Calculated properties

According to transition-state theory on r2SCAN+rVV10, the reaction Si-H + H2O → Si-OH + H2 of one molecule with one Si-H bond in amorphous hydrogenated silicon with 10 at.% hydrogen content (simulated as H₁₂Si₁₀₈) (at one 1.5 Å bond picked as typical, with the attacked Si bonded to 2 H and 2 Si, and the leaving H to 1 Si) (remark: not checked against measurements; a learned potential made the glass; some cells of the glass have a lower form; may be several orders of magnitude too high; no tunnelling or back reaction) has a common logarithm of the rate per bond in s⁻¹ at sorption equilibrium with 1 bar of gas at 25 °C of -15.9.
According to r2SCAN + spin-orbit coupling + Boltzmann transport, B19 AuCd (remark: the same calculation in r2SCAN missed its lab check) has a phonon-limited electron mean free path at 295 K along the a axis, calculated as ρλ divided by the phonon-limited resistivity of 10.8 nm, a λb at 295 K, electron mean free path from (ρλ)_b/ρph,b of 9.14 nm, an electron mean free path λ along c at 295 K, from the ρλ product and the phonon-limited resistivity of 9.70 nm, an a-axis electron mean free path at 295 K (current-weighted average) of 11.2 nm, a λe along b (current-weighted, T = 295 K) of 10.0 nm and a λe along c (current-weighted, T = 295 K) of 10.1 nm.
At the HSE06 on r2SCAN geometries level, an O atom (bonded to 2 In and 2 Zn; 2.78 Å from the defect) at an O vacancy holding one H (charge -1; as H on metal; the missing O was bonded to 2 In and 2 Zn; nearest metals In at 1.3 Å, In at 1.7 Å, In at 2.8 Å, Zn at 3.8 Å and Ga at 3.8 Å) in amorphous multicomponent oxide with In, Ga and Zn cations in a mole ratio of 3:1:2 (remark: such values missed their lab check; a learned potential made the glass; metals trap two of the electrons, and in HSE06 such forms are almost never as stable as charge +1) shows a ¹⁷O quadrupolar coupling constant C_Q of 0.79 MHz.
According to scalar-relativistic r2SCAN, the N + K system (two neutral atoms in free space) (lowest electronic state found, spin-unrestricted) has an expectation value of the total spin-squared operator S² at r = 1.4 Å of 0.00, an expectation value of the total spin-squared operator S² at r = 1.5 Å of 0.00, an expectation value of the total spin-squared operator S² at r = 1.6 Å of 0.00, an expectation value of the total spin-squared operator S² at r = 1.8 Å of 2.01, an expectation value of the total spin-squared operator S² at r = 2 Å of 2.01 and an expectation value of the total spin-squared operator S² at r = 2.2 Å of 2.02.
At the HSE06-D3(BJ) on r2SCAN+rVV10 geometries level, an antiparallel bilayer of WS2 on MoS2 in AbA CbC stacking (sites lettered from the bottom, anions in capitals, strained to a common lattice) (remark: not checked against measurements; sensitive to the layer spacing, which this method didn't relax) shows a total energy referenced to the AbA BaB-stacked structure of 20.87 meV per unit cell.
At the r2SCAN+rVV10 level, a cluster of 3 Mo atoms on Si(111) with each top Si atom bonded to one CH₃ (lowest form found, unreacted with the surface) (remark: this method missed its lab check; an atom lies within the surface; includes the cost of raising sunken adatoms to the surface; rests on an intact structure that is metastable against reacting with the surface) shows a −E_form per atom of the adsorbed cluster, relative to isolated adatoms (positive = stable) of -0.23 eV and an energy to remove one atom from the cluster as an isolated adatom of 0.08 eV.
According to GGA-PBEsol, a rutile TiO₂ supercell (8 formula units) containing 1 oxygen vacancy and 2 Al substituting for Ti (lowest arrangement found, (001) film at -2% biaxial strain, space group Cm, the ideal rutile cell's axes a ≤ b, single domain at 0 K and fixed strain) (remark: the same calculation in r2SCAN+rVV10 missed its lab check; undoped rutile TiO2 comes out much too soft) has an out-of-plane dielectric constant between fields of ±1 MV/cm of 70.7, a field-induced polarization perpendicular to the film at 1 MV/cm, for the stiffer field polarity of 5.79 μC cm⁻² and an ESD (1 MV/cm, field normal to film, stiffer sense) of 2.79 J/cm³.
According to RPBE//r2SCAN+rVV10, the reaction N-H* + SiH3(NSi2H6) → N-SiH3* + disilazane (first ligand exchange) on β-Si3N4(0001) with 6.0 NH2 and 6.0 NH per nm² (1.50 nm² cell) (remark: not checked against measurements) has an adsorption energy before reaction (negative if bound) of 0.38 eV, a reaction energy from separated reactants to separated products of 0.01 eV, a reaction energy to the adsorbed product state, referenced to the separated reactants, before desorption of 0.42 eV and a desorption energy of the gaseous product of -0.40 eV.
According to HSE, one F atom replacing one O atom in amorphous In-Zn oxide (In:Zn atomic ratio 2:1) (Fermi level at the conduction band minimum, against ½F2 and ½O2) (remark: a learned potential made the glass; not checked against measurements; some sites trap no further electrons) has a standard deviation of the defect formation energy across sites (q = +1) of 0.29 eV.
At the CCSD(T)//ωB97X-D3(BJ) level, the gas-phase ion-pair formation e⁻ + MgH(OEt) → Mg(OEt)⁺ + H⁻ + e⁻ (remark: not checked against measurements) shows an Eth (thermochemical, 0 K) of 9.54 eV.
At the CCSD(T)//ωB97X-D3(BJ) level, the process SiH₂(NSi₂H₆)(g) + e⁻ → SiH(NSi₂H₆)(g) + H⁺(g) + 2e⁻ (remark: not checked against measurements) shows an Eth (thermochemical, 0 K) of 15.90 eV.
At the transition-state theory on optB88-vdW//r2SCAN+rVV10 level, MoOCl4 adsorbed on a full inhibitor layer of (dimethylamino)trimethylsilane (bound by SiMe3(NMe2) → SiC5H14N* + ½ H2; 2.0 per nm²) on clean Mo(110) surface (1.54 nm² cell) (remark: not checked against measurements; the inhibitors move aside, over an unknown barrier; with estimated vibrations) shows an Arrhenius activation energy of molecular desorption at 400 °C of 2.95 eV, a log10 of the molecular desorption rate constant in s⁻¹ at 250 °C of -10.9, a log10 of the molecular desorption rate constant in s⁻¹ at 400 °C of -4.6 and a log10 of the molecular desorption rate constant in s⁻¹ at 550 °C of -0.5.
According to r²SCAN, a nitrogen self-interstitial in gallium nitride (GaN) (charge 0, Cs symmetry, local vibrational mode: the highest of 4, mainly a stretch of N-N) has a harm. freq. of 1258 cm^-1, a harmonic frequency ω with nitrogen-15 substituted for the defect's nitrogen-14 atom of 1238 cm^-1 and a vibrational frequency in the harmonic approximation with an N at 1.35 Å from the defect's N labeled as ¹⁵N rather than ¹⁴N of 1237 cm^-1.
At the HISS level, an oxygen vacancy in hafnium oxide (HfO₂) (#29) (on the O site with 4 Hf neighbours at a mean 2.18 Å, net spin 0 μB at charge 0 and 1 μB at charge -1) (remark: this method missed its lab check) shows an acceptor ionization energy (0/-) of 6.07 eV and a charge-state transition level (0/-) under the CBM of 0.90 eV.
At the r2SCAN+rVV10 level, a vacuum-separated ZrO₂ (010) slab containing 6 cation layers and constructed from the monoclinic structure (space group P21/c) (with 1 × (O added as a peroxide) on each face per 27 Å² cell) (remark: not checked against measurements) shows a magnitude of the in-plane cation–anion polar displacement at the film center of 0.046 Å and a magnitude of the cation off-centring relative to the anions, perpendicular to the surface, at the centre of the film of 0.000 Å.
According to LC-ωPBE-D3(BJ)/SMD//B3LYP-D4, the aqueous cleavage of the Si-N bond of Si(OH)3-NHSi(CH3)3 (a cluster model of SiCN) by HF2⁻ (3 further explicit waters, etchant at 1 mol/L, associative path) (remark: this method missed its lab check; the change with temperature is unreliable; ωB97M-V's Si-N barriers are far below those from measured etch rates) has a log10 of the per-bond transition state theory rate in s⁻¹ at 80 °C in 1 M etchant of 4.0.